First-principles data

## GaAlAs2 (P-4m2) with Te on 3.12% of the As sites (6.8×10²⁰ cm⁻³), ordered alloy, periodic array of neutral dopants, at the undoped r2SCAN lattice, no spin-orbit coupling
TASK on r2SCAN geometries results
remark: the same calculation in HSE06 missed its lab check
free-carrier optical mass for light polarised along c (rigid-band host, equal electron concentration): 0.379 m₀
basal-plane (⊥ c) electron conductivity mass of the pristine host under equivalent rigid-band n-type doping: 0.320 m₀

## R3m phase of InGaZnO₄ with zirconium impurities occupying 4% of the indium lattice sites (4.9×10²⁰ per cm³), host crystal with unmixed Ga and Zn layers at its undoped r2SCAN lattice constants, regularly spaced neutral dopants, without spin-orbit effects
TASK on r2SCAN geometries results
remark: the same calculation in HSE06 missed its lab check
free-carrier optical mass for light polarised along c (rigid-band host, equal electron concentration): 0.376 m₀
basal-plane (⊥ c) electron conductivity mass of the pristine host under equivalent rigid-band n-type doping: 0.366 m₀

## ZnO:V (P6₃mc) with [V] = 5.9×10²⁰ cm⁻³ (1.39% of Zn sites), non-SOC calculation, ordered array of neutral impurities, host at its undoped r2SCAN lattice constants
LAK on r2SCAN geometries results
remark: the same calculation in HSE06 missed its lab check
free-carrier optical mass for light polarised along c (rigid-band host, equal electron concentration): 0.389 m₀
basal-plane (⊥ c) electron conductivity mass of the pristine host under equivalent rigid-band n-type doping: 0.403 m₀

## InGaZnO4 (R3m) with Te on 11.1% of the In sites (1.4×10²¹ cm⁻³), crystal with Ga and Zn in separate layers, periodic array of neutral dopants, at the undoped r2SCAN lattice, site symmetry m, no spin-orbit coupling
LAK on r2SCAN geometries results
remark: the same calculation in HSE06 missed its lab check; another form is close in energy, and other methods may prefer it
free-carrier optical mass for light polarised along c (rigid-band host, equal electron concentration): 0.518 m₀
basal-plane (⊥ c) electron conductivity mass of the pristine host under equivalent rigid-band n-type doping: 0.444 m₀